{"formula": "antipolar orthorhombic (Pbca) ZrO2 with Al on 3.12% of the cation sites and H on 1.56% of the anion sites", "case": "stress-free, one quasi-random Zr31AlO63H cell", "xc": "r2SCAN+rVV10", "CN_eff(O)": 3.4, "average bond distance of O to its bonded neighbors [Å]": 2.138}
{"formula": "Be-doped antipolar orthorhombic Pbca Hf0.5Zr0.5O2 with 3.12% Be on the cation sites and 1.56% charge-compensating O vacancies on the O sites", "case": "on a (001) polar-phase template at 0% epitaxial strain, in its own energetically favored orientation, one Zr16Hf15BeO63 quasirandom configuration", "xc": "r2SCAN+rVV10", "CN_eff(O)": 3.3, "average bond distance of O to its bonded neighbors [Å]": 2.105}
{"formula": "antipolar orthorhombic (Pbca) Hf0.5Zr0.5O2 with Lu on 6.25% of the cation sites and compensating vacancies on 1.56% of the O sites", "case": "clamped to the polar phase's (001) plane at -2% biaxial strain, in its own lowest orientation, one quasi-random Hf15Zr15Lu2O63 cell", "xc": "r2SCAN+rVV10", "CN_eff(O)": 3.4, "average bond distance of O to its bonded neighbors [Å]": 2.140}
{"formula": "Si,Ti:HfO2, orthorhombic Pbcn, 3.12% Si + 3.12% Ti on cation sites", "case": "fully relaxed, single Hf30SiTiO64 SQS", "xc": "r2SCAN+rVV10", "CN_eff(O)": 2.9, "average bond distance of O to its bonded neighbors [Å]": 2.060}
{"formula": "monoclinic (P21/c) Hf0.25Zr0.75O2 with Ti on 6.25% of the cation sites", "case": "stress-free, one quasi-random Zr23Hf7Ti2O64 cell", "xc": "r2SCAN+rVV10", "CN_eff(O)": 3.4, "average bond distance of O to its bonded neighbors [Å]": 2.128}
{"formula": "(Ge, Ce):ZrO2, antipolar orthorhombic Pbca, Ge/(all cations) = 6.25%, Ce/(all cations) = 6.25%", "case": "fully relaxed, single Zr28Ge2Ce2O64 SQS", "xc": "r2SCAN+rVV10", "CN_eff(O)": 3.3, "average bond distance of O to its bonded neighbors [Å]": 2.134}
{"formula": "vacancy-compensated Sc-doped Pca2₁ Hf0.5Zr0.5O2, Sc on 12.5% of cation sites and vacancies on 3.12% of O sites", "case": "on a (001) polar-phase template at +2% epitaxial strain, in its own energetically favored orientation, one Hf14Zr14Sc4O62 quasirandom configuration", "xc": "r2SCAN+rVV10", "CN_eff(O)": 3.4, "average bond distance of O to its bonded neighbors [Å]": 2.139}
{"formula": "Ge:Hf0.75Zr0.25O2 in the non-polar Pbcn phase, 6.25% Ge on cation sites", "case": "fully relaxed, single Hf23Zr7Ge2O64 SQS", "xc": "r2SCAN+rVV10", "CN_eff(O)": 2.9, "average bond distance of O to its bonded neighbors [Å]": 2.067}
{"formula": "Ga-doped zinc-blende Zn0.67Mg0.33O (8.33% of cation sites) with 4.17% compensating cation vacancies", "case": "fully relaxed, single Zn26Mg16Ga4O48 SQS", "xc": "r2SCAN+rVV10", "CN_eff(O)": 3.8, "average bond distance of O to its bonded neighbors [Å]": 1.951}
{"formula": "vacancy-compensated Ba-doped Pca2₁ Hf0.5Zr0.5O2, Ba on 6.25% of cation sites and vacancies on 3.12% of O sites", "case": "on a (111) polar-phase template at 0% epitaxial strain, in its own energetically favored orientation, one Hf15Zr15Ba2O62 quasirandom configuration", "xc": "r2SCAN+rVV10", "CN_eff(O)": 3.2, "average bond distance of O to its bonded neighbors [Å]": 2.132}
{"formula": "zinc blende Zn0.67Mg0.33O with Ce on 4.17% of the cation sites and compensating vacancies on 4.17% of the cation sites", "case": "stress-free, one quasi-random Zn28Mg16Ce2O48 cell", "xc": "r2SCAN+rVV10", "CN_eff(O)": 3.8, "average bond distance of O to its bonded neighbors [Å]": 1.971}
{"formula": "cation-anion co-doped m-Hf0.5Zr0.5O2 (P21/c), Al on 3.12% of cation sites, H on 1.56% of anion sites", "case": "fully relaxed, single Zr16Hf15AlO63H SQS", "xc": "r2SCAN+rVV10", "CN_eff(O)": 3.4, "average bond distance of O to its bonded neighbors [Å]": 2.124, "CN_eff(H)": 2.2, "average bond distance of H to its bonded neighbors [Å]": 2.115}
{"formula": "(Al, V):ZrO2, antipolar orthorhombic Pbca, Al/(all cations) = 3.12%, V/(all cations) = 3.12%", "case": "fully relaxed, single Zr30AlVO64 SQS", "xc": "r2SCAN+rVV10", "CN_eff(O)": 3.4, "average bond distance of O to its bonded neighbors [Å]": 2.126}
{"formula": "B1-phase Zn0.67Mg0.33O with Hf occupying 4.17% of the cation sites and 4.17% of the cation sites vacant for charge compensation", "case": "fully relaxed, single Zn28Mg16Hf2O48 SQS", "xc": "r2SCAN+rVV10", "CN_eff(O)": 5.6, "average bond distance of O to its bonded neighbors [Å]": 2.110}
{"formula": "P21/c Hf0.5Zr0.5O2 with 18.8% of the cations replaced by Tb, charge-balanced by O vacancies at 4.69% site concentration", "case": "fully relaxed, single Hf13Zr13Tb6O61 SQS", "xc": "r2SCAN+rVV10", "CN_eff(O)": 3.3, "average bond distance of O to its bonded neighbors [Å]": 2.146}
{"formula": "monoclinic (P21/c) ZrO2 with Sr on 6.25% of the cation sites and Ta on 12.5% of the cation sites", "case": "stress-free, one quasi-random Zr26Ta4Sr2O64 cell", "xc": "r2SCAN+rVV10", "CN_eff(O)": 3.3, "average bond distance of O to its bonded neighbors [Å]": 2.130}